{"compound": "Ba2Bi2OSr2 (100) surface", "space_group": "#139", "system": "top layer Ba2Bi2OSr2, then Ba2Bi2OSr2, from the bulk band edges", "method": "r2SCAN+rVV10", "electron affinity [eV]": 2.5}